Simulation summary

Compound & Space group & System & Functional & Remark & Result \\
\hline
WClBr2 → WBr2 + Cl (gas phase) & - & - & r²SCAN-D4//ωB97X-D3(BJ) & not checked against measurements & bond dissociation energy (BDE) at 0 K 4.50 eV \\
amorphous Ta2O5 with 4.7 OH per nm² & - & reaction O-H* + Ru(tmm)(CO)3 → O-Ru(CO)3(tmm·H)* (Ru(tmm)(CO)3 = tricarbonyl(trimethylenemethane)ruthenium) at a full inhibitor layer of butanethiol (bound by BuSH + OH* → C4H9S* + H2O; 3.1 per nm²), less one molecule per cell,, 1.27 nm² cell, gas at 10 Pa & transition-state theory on ωB97M-V//r²SCAN+rVV10 & not checked against measurements; an unconfirmed saddle; one patch of a glass that a learned potential made; the slab has a lower form; with estimated vibrations & Arrhenius parameter E_a for the rate constant from the adsorbed state at 250 °C 0.83 eV; log10 k_fwd (k_fwd in s⁻¹, adsorbed reactant) at 250 °C 4.4; log10 of the back-reaction rate constant in s⁻¹ at 250 °C 4.2; log10 of the site-normalised forward rate (s⁻¹) at 250 °C, reverse step neglected 0.1 \\
gas-phase dissociation HNEt2⁺ → CH3CH2NHCH2CH2 + H⁺ & - & parent molecule: diethylamine & ωB97M-V//ωB97X-D3(BJ) & not checked against measurements & D(0 K) 9.81 eV \\
gas-phase reaction e + Pt(OH)2 → OH⁺ + Pt(OH) + 2e & - & - & r²SCAN-D4//ωB97X-D3(BJ) & not checked against measurements; a ground state's spin is unsure & 0 K thermochemical threshold energy 16.68 eV \\
dissociation of adsorbed hfac into CF3C(O)CC(CF3)O* and H* on Cu(111) & - & hfac: hexafluoroacetylacetonate & r²SCAN+rVV10//rev-vdW-DF2 & not checked against measurements & energy change of the surface reaction, each species adsorbed on its own 0.22 eV \\
Ga-doped anatase TiO2 with 1 Ga on the Ti sublattice and 1 H at interstitial sites per 16 f.u. & - & fully optimized lattice, most stable atomic arrangement found & DFT-LDA & the same calculation in r2SCAN+rVV10 missed its lab check; the rutile cell can't hold a distortion that may lower it; these methods wrongly put other TiO2 phases below rutile & ΔE vs. rutile -11.2 meV per formula unit \\
wurtzite OZn & - & As dopant on a Zn site, q = +1, without phonon-carrier scattering, orientational average & PBEsol (partly with r²SCAN force constants) + T-matrix and Boltzmann transport & the same calculation in r2SCAN missed its lab check on dopants that give free carriers; the defect's scattering is probably a little low; rough, as an atom is too loosely held to be harmonic; rough, as it relaxed to another structure than r2SCAN's; that move may be an artifact of one k-point & defect concentration n_d that lowers κ_L by 10% at 300 K 2.4e+18 cm^-3; defect concentration n_d that lowers κ_L by 50% at 300 K 5.1e+19 cm^-3 \\
a-InGaZnO4 (low density, 5.24 g/cc) & - & Zn atom (neighbours O at 1.89, 1.95, 1.95 and 2.27 Å; nearest metal Ga at 2.85 Å), undefected host, quenched structure no. 7 & LAK ΔSCF on r²SCAN geometries & not checked against measurements; a learned potential made the glass & Zn 2p core-level binding energy shift relative to the Zn average in the defect-free film 0.66 eV \\
Sn-site P in free-standing 1T-SnS2 single layer & - & - & HSE06 hybrid DFT & the defect holds the carrier little better than the perfect sheet does; such values missed their lab check & (+2/+1) level relative to the valence band maximum -0.36 eV; (+2/+1) level's depth below the conduction band minimum 2.88 eV; defect level ε(+2/+1) with respect to the vacuum level -7.80 eV \\
amorphous In-Zn-O with In:Zn = 1:3 & - & O atom (neighbours Zn at 1.91 Å (which has 3 O), Zn at 2.06 Å (5 O), Zn at 2.13 Å (5 O), In at 2.16 Å (5 O)), undefected host, quenched structure no. 4, broadening width 1 eV, energies corrected to reproduce the experimental peak in ZnO & r²SCAN with a full core hole & not checked against measurements; a learned potential made the glass & O K-edge absorption intensity at the top of peak 1 of 4 (as a cross section) 0.96 Mb; absolute height of the 2nd of 4 peaks in the oxygen K-edge absorption spectrum 0.92 Mb; peak absorption cross section σ_peak at the oxygen K edge (3rd peak out of 4) 0.83 Mb; σ_peak (O K-edge, peak 4 of 4) 0.41 Mb \\
the gas-phase silylation NbF5 + SiH2Cl2 → Nb(SiHCl2)F4 + HF & - & - & PBE0-D3(BJ)//ωB97X-D3(BJ) & not checked against measurements & enthalpy change of the reaction at 298 K 147.0 kJ mol⁻¹ \\
acid hydrolysis of the B–N bond in the SiBN cluster model B(OH)2-NHSiH3 by aqueous H3O⁺ & - & 3 additional explicit H₂O, etchant at 1 mol L⁻¹, alternative pathway (associative) rather than the lowest found & ωB97M-V/SMD//B3LYP-D4 & this method missed its lab check & overall free-energy barrier ΔG‡ (25 °C, largest climb from the reactants or any earlier minimum) 48.4 kJ mol⁻¹ \\
Mo & Im-3m, #229 & Zr solute substituting for Mo at the screw dislocation with Burgers vector 1/2⟨111⟩, b = 1/2⟨111⟩, ξ ∥ ⟨111⟩, defect repeated periodically every 8.1 Å along the line & r²SCAN on PBEsol geometries & this method missed its lab check in other metals & binding energy to the dislocation (positive = attractive) 0.18 eV \\
fully oxygen-covered TiN(111), with the O adatoms extending the N sublattice and a third of them carrying H & - & C atom (bonded to O and 2 C, and to Ti of the surface) of intact adsorbed hexafluoroacetylacetone (enol), surface coverage 1.08 nm⁻² & RPBE ΔSCF on r²SCAN+rVV10 geometries & its lab check passed, but had no case like this; an idealized termination; a bond of the surface opens & C 1s binding energy (referenced to the Fermi level, calibrated to one measured line) 285.54 eV \\
gaseous IrO2 & - & name: iridium dioxide & ωB97M-V//ωB97X-D3(BJ) & not checked against measurements; unsure, as CCSD(T) disagrees & VIE 11.00 eV \\
cubic O3Y2 & Ia-3, #206 & missing O atom, charge +1, spin 1/2, about C1 symmetry, nucleus: Y with 5 O at 2.17 to 2.27 Å, 4.23 Å from the atom with the most spin & HSE06 hybrid DFT & hardly checked against measurements for such a metal; the orbital term is left out, and may be large; the isotropic part lacks core polarization & isotropic hyperfine constant a of yttrium-89 -42.5 MHz; axial component b of the ⁸⁹Y hyperfine tensor (where A∥ = a + 2b) -5.32 MHz \\
MoSi2 & I4/mmm, #139 & N atoms randomly occupying interstitial sites, N_defects/N_sites = 3.2/100 & r²SCAN on PBEsol geometries & - & approximate relative contribution of molybdenum to the PDOS at E_F 87 %; approximate relative contribution of silicon to the PDOS at E_F 11 %; approximate relative contribution of nitrogen to the PDOS at E_F 2 % \\
gaseous IrO2Cl2 & - & name: dichlorodioxoiridium & B2GP-PLYP-D3(BJ)//ωB97X-D3(BJ) & not checked against measurements; the double hybrid and the other functionals disagree; spin-contaminated & VIE 9.14 eV \\
wet-etch step in which aqueous OH⁻ cleaves the SiC or SiCO model cluster Si(OH)3-CH2SiH3 at the Si-C bond & - & no further explicit waters, etchant at 1 mol/L, associative path & ωB97M-V/C-PCM//B3LYP-D4 & this method missed its lab check; with so few waters the separated reactants lie too high, so the etchant seems too reactive & Gibbs free energy of the reactant complex relative to the separated reactants at 25 °C -64.6 kJ mol⁻¹; activation free energy from the separated reactants to the first transition state (Si–O bond formation) at 25 °C -11.9 kJ mol⁻¹; G(adduct intermediate) − G(separated reactants) at 25 °C -40.3 kJ mol⁻¹; ΔG‡(TS2) with respect to the separated reactants for Si–C scission with H transfer at 25 °C 5.0 kJ mol⁻¹; ΔG(separated reactants → product complex) at 25 °C -129.4 kJ mol⁻¹ \\
SnH2I⁺ formation from gas-phase SnH3I (e⁻ + SnH3I → SnH2I⁺ + H + 2e⁻) & - & - & CCSD(T)//ωB97X-D3(BJ) & not checked against measurements & 0 K thermochemical threshold energy 10.64 eV \\
gaseous [GaH3]2 & - & name: gallium trihydride dimer & B2GP-PLYP-D3(BJ)//ωB97X-D3(BJ) & - & VIE 11.00 eV \\
gas-phase reaction Sr(hfac)2 → Sr(hfac) + hfac & - & hfac: hexafluoroacetylacetonato & PBE0-D3(BJ) & not checked against measurements & bond dissociation enthalpy (BDE) at 298 K 505.2 kJ mol⁻¹; reaction entropy ΔS_r (298 K, 1 bar) 203 J/(mol K) \\
aqueous species Ce(O2)(H2O)6²⁺ & - & distorted dodecahedral, singlet, ligand bound by 2 O; ligand, in any protonation state: peroxide & B3LYP-D4/C-PCM with no outer waters & a structure keeps a stray imaginary mode & highest harmonic vibrational frequency 3829 cm^-1 \\
reaction Ru(dmbd)(CO)* → Ru(CO)* + dmbd* on Ru(10-15) & - & dmbd: 2,3-dimethylbutadiene & optB88-vdW//rev-vdW-DF2 & the same calculation in rev-vdW-DF2 missed its lab check; the saddle has no imaginary mode on a rigid slab; the barrier may be too low, as DFT didn't follow the whole path & transition-state energy relative to the adsorbed reactant 0.37 eV \\